crystal & space group & case & theory & remark & result \\
\hline
the gas-phase dissociative electron attachment e⁻ + ZrCl4(SMe2) → ZrCl3(SMe2) + Cl⁻ & - & - & PBE0-D3(BJ)//ωB97X-D3(BJ) & not checked against measurements & thermochemical threshold energy at 0 K 1.14 eV \\
InP & - & $\mathrm{Mg_{i}}$ defect, 1×10²⁰ cm⁻³ of defects in the +2 charge state, neglecting phonon-carrier scattering & HSE06 (partly with r2SCAN force constants) + T-matrix and Boltzmann transport & the same calculation in r2SCAN missed its lab check on dopants that give free carriers; the defect's scattering is probably a little low & lattice thermal conductivity at 300 K (free paths limited by boundaries to 20 nm) 3.60 W/(m K); lattice thermal conductivity at 300 K (free paths limited by boundaries to 100 nm) 8.03 W/(m K); lattice thermal conductivity at 300 K (free paths limited by boundaries to 1000 nm) 18.3 W/(m K) \\
EtNH2 adsorbed on amorphous SiO2 with 4.1 OH per nm² & - & coverage 0.69 per nm², intact & ωB97M-V//r2SCAN+rVV10 & the same calculation in r2SCAN+rVV10 missed its lab check; one small patch, and a learned potential made the glass; the surface is metastable, as it has a lower form & adsorption energy (negative if bound) -1.03 eV \\
CaSi$_{2}$ & R-3m & $\mathrm{Ca_{i}}$ defect & PBEsol + transition-state theory with r2SCAN vibrations & the same calculation in r2SCAN missed its lab check on diffusion in compounds; a lower path may exist & log10 of the defect's own diffusion coefficient in cm²/s at 300 °C (along c) -23.0 \\
initially bare anatase TiO2(101), after replacing 3.4 O per nm² by 2 Br each & - & 1.16 nm² cell & HSE06//r2SCAN+rVV10 & - & highest occupied level of the slab's upper half (relative to vacuum) -7.98 eV; lowest unoccupied level of the slab's upper half (relative to vacuum) -5.71 eV \\
bare (100) face of TiN & - & reaction [C2F3O2]* + MoCl5 → Cl* + [C2F3O2]MoCl4* at a full inhibitor layer of CF3COOH (bound by CF3COOH → C2O2F3* + ½ H2; 5.6 per nm²), less one molecule per cell,, cell footprint 1.78 nm², gas pressure set to 10 Pa & transition-state theory on optB88-vdW//r2SCAN+rVV10 & not checked against measurements; from a constrained structure, not a true saddle; the final products' energy is unknown; with estimated vibrations & log10 of the net rate per site in s⁻¹, ignoring competing reactions (250 °C) -17.4; log10 of the net rate per site in s⁻¹, ignoring competing reactions (400 °C) -14.0; log10 of the net rate per site in s⁻¹, ignoring competing reactions (550 °C) -11.9 \\
an N dangling bond (backed by two Si) near the interface of Si3N4 on the polar faces of GaN & - & 5.5 Å into the amorphous Si3N4 from interface 1, the Ga face, (0001), of GaN against Si3N4, total charge 0, reaction: N• + H2 → N-H + H & hybrid DFT (HSE06) & one path at one site in one model; an end point may not be fully relaxed; more than one step, with one saddle converged; not checked against measurements & energy of the transition state relative to the neutral dangling bond alone and H2 in the gas 1.17 eV \\
reactant complex of the gas-phase abstraction Co(tmeda)Cl2 + CH3 → Co(tmeda)Cl + CH3Cl & - & triplet; tmeda: tetramethylethylenediamine & ωB97X-D3(BJ) & spin-contaminated & Co-Cl distance (bond that the reaction breaks) 2.22 Å; Co-Cl Mayer bond order (bond that the reaction breaks) 0.87; C-Cl distance (bond that the reaction forms) 2.93 Å; C-Cl Mayer bond order (bond that the reaction forms) 0.00 \\
amorphous In-Ga-Zn oxide (In:Ga:Zn = 2:1:2) & - & O atom (bonded to 2 In and 1 Ga at 1.90 to 2.11 Å), defect-free, quenched sample 2 & LAK on r2SCAN geometries & such values missed their lab check; a learned potential made the glass & quadrupole coupling C_Q of ¹⁷O 4.78 MHz \\
low-density a-InGaZnO$_{4}$ (ρ = 5.53 g/cm³) & - & Ga atom (neighbours O at 1.81, 1.85, 1.85 and 1.93 Å; nearest metal Zn at 2.88 Å; 6.28 Å from the defect) at an O vacancy holding one H (charge 0; as H on metal; the missing O was bonded to 1 In, 1 Ga and 1 Zn; nearest metals Zn at 1.8 Å, In at 2.4 Å, Ga at 2.8 Å, In at 3.2 Å and Zn at 3.4 Å) & DFT (r2SCAN) & not checked against measurements; a learned potential made the glass; it may ionize in a larger cell; this method's Ga and In couplings were 30 to 70% too small in two measured radicals; the isotropic part lacks core polarization; this form is never the stable one in HSE06 & isotropic ⁶⁹Ga hyperfine coupling 66.8 MHz; principal ⁶⁹Ga hyperfine value (smallest in size) 65.2 MHz; principal ⁶⁹Ga hyperfine value (middle in size) 65.5 MHz; principal ⁶⁹Ga hyperfine value (largest in size) 69.6 MHz \\
conversion of adsorbed CH$_{3}$CH(CH$_{3}$)N and adsorbed oxygen into adsorbed CH$_{3}$C(CH$_{3}$)N and adsorbed OH on Cu(111) & - & - & rev-vdW-DF2 & this method missed its lab check & activation barrier from the separately adsorbed reactants 0.87 eV \\
formation of [Zn(OH)$_{3}$(H$_{2}$O)]⁻ from aqueous [Zn(OH)$_{2}$(H$_{2}$O)$_{3}$] with release of H$_{2}$O and H⁺ & - & - & ωB97M-V/C-PCM//B3LYP-D4 with no outer waters and a literature proton hydration energy & the same calculation in ωB97M-V/SMD missed its lab check & pKa at 25 °C 10.5 \\
amorphous phase of In-Ga-Zn-O with 4:2:3 cation stoichiometry & - & Ga atom (bonded to 4 O; 2.62 Å from the defect) at interstitial H (charge +1; as a hydroxyl; nearest metals Zn at 2.5 Å, In at 2.6 Å, Ga at 2.6 Å, In at 3.3 Å and Ga at 3.4 Å) & LAK on r2SCAN geometries & such values missed their lab check; a learned potential made the glass; includes a lasting rearrangement of the glass & quadrupole coupling C_Q of ⁷¹Ga 19.0 MHz \\
an adlayer of atomic C on Al-terminated NiAl(100) & - & 1.0 nm² cell & rev-vdW-DF2 & not checked against measurements; the surface itself rearranges & mean formation energy per adsorbate (9.0 per nm², against CH4(g) and H2(g)) 1.70 eV \\
gaseous La(OH)2 & - & name: dihydroxolanthanum & CCSD(T)//ωB97X-D3(BJ) & not checked against measurements & vertical ionization energy 5.10 eV; adiabatic ionization energy 4.97 eV; vertical electron affinity 0.76 eV; adiabatic electron affinity 0.76 eV; anion vertical detachment energy 0.81 eV \\
Ta at the (10-13)[1-210] symmetric tilt grain boundary in hcp Ru & - & substituting for Ru, 1.5 solute atoms per nm² & r2SCAN + Landauer transport & this method missed its lab check on pure metals' clean boundaries; may not be converged & specific resistance added to the clean boundary's 0.065 fΩ m²; specific resistance 0.383 fΩ m²; mean electron reflection probability 40.3 %; Landauer conductance per area 1.053 ×10¹⁵ S/m² \\
ZrO$_{2}$ in the monoclinic P21/c structure, Ge content 6.25% of cation sites, uncompensated oxygen-vacancy content 3.12% of oxygen sites & - & zero external stress, random alloy modelled by one Zr$_{30}$Ge$_{2}$O$_{62}$ SQS & r2SCAN+rVV10 & not checked against measurements & calculated band gap (counting any defect levels) 2.5 eV \\
AlN & - & $\mathrm{Y_{Al}}$ defect, charge state 0, 1×10²⁰ defects per cm³ & PBEsol (partly with r2SCAN force constants) + T-matrix and Boltzmann transport & the same calculation in r2SCAN missed its lab check & mean phonon-defect scattering rate from the mass change alone (2 THz) 0.90 ns⁻¹; mean phonon-defect scattering rate from the mass change alone (3 THz) 6.9 ns⁻¹; mean phonon-defect scattering rate from the mass change alone (4 THz) 46 ns⁻¹; mean phonon-defect scattering rate from the mass change alone (6 THz) 150 ns⁻¹; mean phonon-defect scattering rate from the mass change alone (8 THz) 63 ns⁻¹; mean phonon-defect scattering rate from the mass change alone (12 THz) 57 ns⁻¹ \\
fluorine-terminated bixbyite-type In$_{2}$O$_{3}$(111) with a F surface density of 3.4 nm⁻² & - & reaction In* + 3 F* + 2 PMe3(g) → In vacancy + InF3(PMe3)2(g) at a top In atom (originally bonded to 3 O and 3 F), 1.78 nm² surface cell & ωB97M-V//r2SCAN+rVV10 & not checked against measurements & overall reaction energy per atom removed 4.03 eV \\
one F atom replacing one O atom in amorphous In-Ga oxide (In:Ga atomic ratio 2:1) & - & E$_{F}$ at the CBM, chemical potentials referenced to ½F$_{2}$ and ½O$_{2}$ & DD-PBE0 & a learned potential made the glass; not checked against measurements; some of its traps are shallow in r2SCAN, and may ionise in a larger cell & standard deviation over sites of the formation energy (charge -1) 0.54 eV \\
amorphous HfO2 on amorphous SiO2 & - & added Ti atom (bonded to 6 O at 1.78 to 2.27 Å; 0.4 Å into the amorphous HfO2 from the interface) at Ti on Hf's site (charge 0; 0.4 Å into the amorphous HfO2 from the interface) in a stack & r2SCAN ΔSCF on HSE06 geometries & atoms' shifts narrowly missed their lab check; one small model of the interface; a final state kept from drawing electrons into an empty level & core-level Ti 2p3/2 binding energy (from the valence band maximum of amorphous HfO2, calibrated to one measured line) 456.57 eV \\
B-doped monoclinic ZrO$_{2}$ (P21/c) with B on 12.5% of cation sites and charge-compensating vacancies on 3.12% of O sites & - & zero external stress, random alloy modelled by one Zr$_{28}$B$_{4}$O$_{62}$ SQS & HSE06 on r2SCAN+rVV10 geometries & not checked against measurements & calculated band gap (counting any defect levels) 5.3 eV \\
(Dy, H) co-doped anatase TiO$_{2}$ (1 Dy_Ti + 1 H_i in 8 f.u.) & - & space group P1, lowest-energy configuration sampled, fully relaxed at zero pressure, a ≤ b in the parent anatase frame, single domain, strain held fixed, 0 K & r2SCAN+rVV10 with PBEsol's Born charges and ε∞ & this method missed its lab check; functionals disagree over twofold along one direction; the cell is polar, so this may be a frozen ferroelectric's response & mean static permittivity 50.0; static permittivity along a 40.1; static permittivity along b 85.8; static permittivity along c 24.2 \\
aqueous cleavage of the Si-O bond of Si(OH)3-OPO(OH)2 (a cluster model of phosphosilicate glass) by water (helped by H3PO4) & - & 3 added explicit waters, c(etchant) = 1 mol/L, along the associative path & PBE0-D3(BJ)/SMD//B3LYP-D4 & this method missed its lab check; the change with temperature is unreliable & log10 of the Eyring rate per bond in s⁻¹ (80 °C, 1 mol/L of etchant) 4.9; log10 of the Eyring rate per bond in s⁻¹ (160 °C, 1 mol/L of etchant) 5.7 \\